DFT results

We ran r2SCAN+rVV10 on Nb2Ni [Cmmm, No. 65] (Cmmm order) and found that its DOS within ~0.4 eV of E_F is 1.035 states/eV per atom and its energy relative to the Fmmm ordering is 95.27 meV per atom. When CrFe2Ni5 [I4/mmm, No. 139] (-3% biaxial strain in the (001) plane) is calculated with optB86b-vdW (remark: doubtful), the magnetic moment per atom is 0.6 μ_B/atom.